rev-vdW-DF2 run on HF on O-precovered Ru(0001) (9.8 O/nm²), 1.02 nm² cell finished: Bader charge on the adsorbate (net) = 0.01 e, adsorption-induced work function change = -0.16 eV, upper end of the adsorbate's harmonic vibrational spectrum = 3172 1/cm